DFT results

* Pb2TiO4 (space group P42/mbc): HSE06 calculated least direct gap 2.69 eV
* tetragonal AgMg2F6 (space group P4_2/mnm, No. 136), transition: Néel: r2SCAN linear response, Monte Carlo Néel temperature by linear response 4.0 K